First-principles data

LAK with a full core hole on r2SCAN geometries gives an O atom (neighbours Zn at 2.00 Å (which has 4 O), Zn at 2.01 Å (4 O), Zn at 2.05 Å (4 O), Zn at 2.06 Å (4 O); 2.86 Å from the defect) at an O vacancy (charge +2; the missing O was bonded to 1 Ga and 3 Zn; nearest metals Zn at 2.2 Å, Zn at 2.4 Å, Zn at 2.8 Å, Ga at 2.9 Å and Ga at 3.1 Å) in amorphous gallium zinc oxide with an atomic Ga:Zn ratio of 1:5 (1 eV broadening, energy scale calibrated to ZnO's measured peak) (remark: not checked against measurements; a learned potential made the glass; includes a lasting rearrangement of the glass) a peak cross-section of the O K-edge absorption (1st of 3 peaks) of 0.72 Mb, a peak cross-section of the O K-edge absorption (2nd of 3 peaks) of 1.11 Mb and a peak cross-section of the O K-edge absorption (3rd of 3 peaks) of 0.46 Mb.
r2SCAN with half a core hole gives an O atom (neighbours Ga at 1.85 Å (which has 4 O), Ga at 1.95 Å (5 O), Zn at 2.10 Å (4 O), In at 2.24 Å (5 O); 2.92 Å from the defect) at an O vacancy (charge +2; the missing O was bonded to 2 In and 1 Ga; nearest metals In at 2.6 Å, In at 2.6 Å, Zn at 2.8 Å, In at 2.9 Å and Ga at 3.1 Å) in non-crystalline InGaZnO4 formed by cooling at 270 kelvin per picosecond (1 eV broadening, energy scale calibrated to ZnO's measured peak) (remark: not checked against measurements; a learned potential made the glass) a peak cross-section of the O K-edge absorption (1st of 2 peaks) of 1.65 Mb and a peak cross-section of the O K-edge absorption (2nd of 2 peaks) of 0.59 Mb.
r2SCAN with a full core hole gives an O atom (neighbours Zn at 1.88 Å (which has 4 O), Zn at 1.97 Å (4 O), In at 2.09 Å (5 O)) in amorphous In-Ga-Zn-O (In:Ga:Zn = 3:1:1) (defect-free, quenched sample 6, 1 eV broadening, energy scale calibrated to ZnO's measured peak) (remark: not checked against measurements; a learned potential made the glass) a peak cross-section of the O K-edge absorption (1st of 3 peaks) of 0.67 Mb, a peak cross-section of the O K-edge absorption (2nd of 3 peaks) of 0.89 Mb and a peak cross-section of the O K-edge absorption (3rd of 3 peaks) of 0.62 Mb.
r2SCAN with a full core hole gives an O atom (neighbours Ga at 1.88 Å (which has 4 O), Zn at 2.00 Å (4 O), Zn at 2.06 Å (4 O), In at 2.37 Å (7 O)) in amorphous In-Ga-Zn oxide (In:Ga:Zn = 1:2:1) (defect-free, quenched sample 5, 1 eV broadening, energy scale calibrated to ZnO's measured peak) (remark: not checked against measurements; a learned potential made the glass) a peak cross-section of the O K-edge absorption (1st of 3 peaks) of 1.12 Mb, a peak cross-section of the O K-edge absorption (2nd of 3 peaks) of 1.17 Mb and a peak cross-section of the O K-edge absorption (3rd of 3 peaks) of 0.40 Mb.
r2SCAN with half a core hole gives an O atom (neighbours Ga at 1.85 Å (which has 4 O), In at 2.15 Å (5 O), In at 2.22 Å (6 O), In at 2.23 Å (5 O); 1.47 Å from the defect) at an O vacancy (charge +2; the missing O was bonded to 3 In and 1 Ga; nearest metals In at 2.0 Å, In at 2.1 Å, Ga at 2.3 Å, In at 2.5 Å and Ga at 3.3 Å) in amorphous indium gallium oxide with an atomic In:Ga ratio of 1:1 (1 eV broadening, energy scale calibrated to ZnO's measured peak) (remark: not checked against measurements; a learned potential made the glass) a peak cross-section of the O K-edge absorption (1st of 3 peaks) of 1.16 Mb, a peak cross-section of the O K-edge absorption (2nd of 3 peaks) of 1.02 Mb and a peak cross-section of the O K-edge absorption (3rd of 3 peaks) of 0.66 Mb.
r2SCAN with half a core hole predicts that an O atom (neighbours In at 2.09 Å (which has 4 O), In at 2.12 Å (5 O), Zn at 2.17 Å (4 O), In at 2.18 Å (5 O); 2.32 Å from the defect) at an O vacancy (charge +2; the missing O was bonded to 2 In, 1 Ga and 1 Zn; nearest metals Ga at 2.1 Å, Zn at 2.4 Å, In at 2.4 Å, In at 2.7 Å and Ga at 3.0 Å) in amorphous In-Ga-Zn-O (In:Ga:Zn = 2:1:2) (1 eV broadening, energy scale calibrated to ZnO's measured peak) (remark: not checked against measurements; a learned potential made the glass; includes a lasting rearrangement of the glass) has a peak cross-section of the O K-edge absorption (1st of 4 peaks) of 1.04 Mb, a peak cross-section of the O K-edge absorption (2nd of 4 peaks) of 1.00 Mb, a peak cross-section of the O K-edge absorption (3rd of 4 peaks) of 0.77 Mb and a peak cross-section of the O K-edge absorption (4th of 4 peaks) of 0.54 Mb.
LAK with a full core hole on r2SCAN geometries predicts that an O atom (neighbours In at 2.07 Å (which has 5 O), In at 2.16 Å (5 O), In at 2.21 Å (6 O), Zn at 2.37 Å (6 O)) in amorphous In-Ga-Zn oxide (In:Ga:Zn = 2:1:3) (defect-free, quenched sample 2, 1 eV broadening, energy scale calibrated to ZnO's measured peak) (remark: not checked against measurements; a learned potential made the glass) has a peak cross-section of the O K-edge absorption (1st of 4 peaks) of 0.79 Mb, a peak cross-section of the O K-edge absorption (2nd of 4 peaks) of 0.96 Mb, a peak cross-section of the O K-edge absorption (3rd of 4 peaks) of 0.59 Mb and a peak cross-section of the O K-edge absorption (4th of 4 peaks) of 0.36 Mb.
LAK with a full core hole on r2SCAN geometries gives an O atom (neighbours Zn at 1.92 Å (which has 4 O), Zn at 2.00 Å (5 O), In at 2.09 Å (5 O), Zn at 2.16 Å (6 O)) in amorphous indium zinc oxide with an atomic In:Zn ratio of 1:1 (defect-free, quenched sample 6, 1 eV broadening, energy scale calibrated to ZnO's measured peak) (remark: not checked against measurements; a learned potential made the glass) a peak cross-section of the O K-edge absorption (1st of 2 peaks) of 1.03 Mb and a peak cross-section of the O K-edge absorption (2nd of 2 peaks) of 0.90 Mb.
r2SCAN with a full core hole predicts that an O atom (neighbours Ga at 1.84 Å (which has 4 O), Ga at 1.88 Å (4 O), Zn at 2.00 Å (5 O)) in amorphous In-Ga-Zn-O (In:Ga:Zn = 3:2:1) (defect-free, quenched sample 8, 1 eV broadening, energy scale calibrated to ZnO's measured peak) (remark: not checked against measurements; a learned potential made the glass) has a peak cross-section of the O K-edge absorption (1st of 3 peaks) of 1.06 Mb, a peak cross-section of the O K-edge absorption (2nd of 3 peaks) of 1.07 Mb and a peak cross-section of the O K-edge absorption (3rd of 3 peaks) of 0.39 Mb.
r2SCAN with half a core hole gives an O atom (of a hydroxyl; neighbours Zn at 2.01 Å (which has 4 O), Zn at 2.08 Å (5 O), In at 2.25 Å (5 O); H at 0.991 Å; 0.99 Å from the defect) at interstitial H (charge +1; as a hydroxyl; nearest metals Zn at 2.4 Å, In at 2.8 Å, Zn at 2.8 Å, Zn at 2.8 Å and In at 2.9 Å) in amorphous In-Zn oxide (In:Zn = 1:5) (1 eV broadening, energy scale calibrated to ZnO's measured peak) (remark: not checked against measurements; a learned potential made the glass; includes a lasting rearrangement of the glass) a peak cross-section of the O K-edge absorption (1st of 2 peaks) of 0.87 Mb and a peak cross-section of the O K-edge absorption (2nd of 2 peaks) of 1.28 Mb.
LAK with a full core hole on r2SCAN geometries predicts that an O atom (neighbours Ga at 1.90 Å (which has 4 O), In at 2.12 Å (6 O), In at 2.17 Å (6 O), In at 2.26 Å (6 O)) in amorphous In-Ga oxide (In:Ga = 2:1) (defect-free, quenched sample 6, 1 eV broadening, energy scale calibrated to ZnO's measured peak) (remark: not checked against measurements; a learned potential made the glass) has a peak cross-section of the O K-edge absorption (1st of 3 peaks) of 1.24 Mb, a peak cross-section of the O K-edge absorption (2nd of 3 peaks) of 1.04 Mb and a peak cross-section of the O K-edge absorption (3rd of 3 peaks) of 0.36 Mb.
LAK with a full core hole on r2SCAN geometries predicts that an O atom (neighbours Ga at 1.83 Å (which has 4 O), Ga at 1.90 Å (4 O), Zn at 2.00 Å (4 O); 2.4 Å from the defect) at an O vacancy (charge +2; the missing O was bonded to 2 Ga and 1 Zn; nearest metals Ga at 2.3 Å, Zn at 2.4 Å, Ga at 2.6 Å, Ga at 3.5 Å and Ga at 3.6 Å) in amorphous In-Ga-Zn-O (In:Ga:Zn = 1:4:1) (1 eV broadening, energy scale calibrated to ZnO's measured peak) (remark: not checked against measurements; a learned potential made the glass) has a peak cross-section of the O K-edge absorption (1st of 4 peaks) of 1.07 Mb, a peak cross-section of the O K-edge absorption (2nd of 4 peaks) of 0.84 Mb, a peak cross-section of the O K-edge absorption (3rd of 4 peaks) of 0.44 Mb and a peak cross-section of the O K-edge absorption (4th of 4 peaks) of 0.43 Mb.